First-principles data

monoclinic Ba2SmMoO6 [C2/m] | a symmetry test for polarity (on r2SCAN+U's structure) | intrinsic ferroelectric switching field E_sw 0 MV/cm
tetragonal Bi2InO6 [P4_2/mnm] | r2SCAN+rVV10 | bulk modulus K 159 GPa
orthorhombic Mn3Ge [Cmcm], double counting: fixed, bands: r2scan, kelvin: 600 | r2SCAN+DMFT at 600 K with a fixed double counting, paramagnetic, with an assumed rate for phonons | dc resistivity ρ at T = 600 K (DMFT) 190 μΩ cm | paramagnetic-state thermoelectric power at 600 K from dynamical mean-field theory -1 uV/K
triclinic ZnNi9O10 [P-1] | HSE | cutoff MFP giving half of the total lattice thermal conductivity at 300 K by the BTE with the HSE06 hybrid functional 84.7 nm | HSE06-BTE ratio of four-phonon to total scattering for heat-conducting modes at T = 300 K 6.1 % | HSE06 gain in phonon thermal conductivity at 300 K on removing isotope scattering 2.4 %